Computed values

1. isolated neutral Tl–Tl atom pair, lowest electronic state found, head-on collision, by centre-of-mass energy: scalar-relativistic LDA (remark: not checked against measurements) apsis of the collision at 300 eV 1.071 Å, apsis of the collision at 1000 eV 0.812 Å, apsis of the collision at 3000 eV 0.608 Å
2. isolated neutral Cl–Ta diatomic system, lowest electronic state found, head-on collision, by centre-of-mass energy: scalar-relativistic PBE0 (remark: not checked against measurements) apsis of the collision at 300 eV 0.822 Å, apsis of the collision at 1000 eV 0.585 Å, apsis of the collision at 3000 eV 0.4154 Å
3. isolated neutral Kr–Mo diatomic system, lowest electronic state found, head-on collision, by centre-of-mass energy: scalar-relativistic PBE0 (remark: not checked against measurements) apsis of the collision at 1000 eV 0.640 Å, apsis of the collision at 3000 eV 0.4602 Å
4. isolated neutral Ar–Sc diatomic system, lowest electronic state found, head-on collision, by centre-of-mass energy: scalar-relativistic PBE0 (remark: not checked against measurements) apsis of the collision at 1000 eV 0.4709 Å, apsis of the collision at 3000 eV 0.3067 Å
5. an isolated pair of neutral H and Sn atoms, lowest electronic state found, head-on collision, by centre-of-mass energy: scalar-relativistic Hartree-Fock (remark: not checked against measurements) apsis of the collision at 1000 eV 0.2017 Å, apsis of the collision at 3000 eV 0.1079 Å
6. isolated neutral Ru–Ag diatomic system, lowest electronic state found, head-on collision, by centre-of-mass energy: scalar-relativistic LDA (remark: not checked against measurements) apsis of the collision at 1 eV 1.914 Å, apsis of the collision at 3 eV 1.826 Å, apsis of the collision at 10 eV 1.640 Å, apsis of the collision at 30 eV 1.420 Å, apsis of the collision at 100 eV 1.156 Å, apsis of the collision at 300 eV 0.921 Å
7. isolated neutral Fe–Ta diatomic system, lowest electronic state found, head-on collision, by centre-of-mass energy: scalar-relativistic Hartree-Fock (remark: not checked against measurements; lacks spin-orbit coupling, which matters here) apsis of the collision at 10 eV 1.602 Å, apsis of the collision at 30 eV 1.307 Å, apsis of the collision at 100 eV 1.048 Å
8. an isolated pair of neutral Ne and Se atoms, lowest electronic state found, head-on collision, by centre-of-mass energy: scalar-relativistic ωB97M-V (remark: not checked against measurements) apsis of the collision at 1 eV 2.134 Å, apsis of the collision at 3 eV 1.723 Å, apsis of the collision at 10 eV 1.369 Å, apsis of the collision at 30 eV 1.115 Å, apsis of the collision at 100 eV 0.870 Å, apsis of the collision at 300 eV 0.660 Å